With HSE06 (VASP, on relaxed structures), we obtain for Si hopping along O-Si⁴⁺-O at a Si(111)/SiO2 interface, model A (around 16: Si-O-Si 139° and 152°) a formation energy E_f relative to the atom in bulk crystalline Si of 4.23 eV, a reaction energy of the hop of 0.634 eV and a migration energy barrier of 2.55 eV.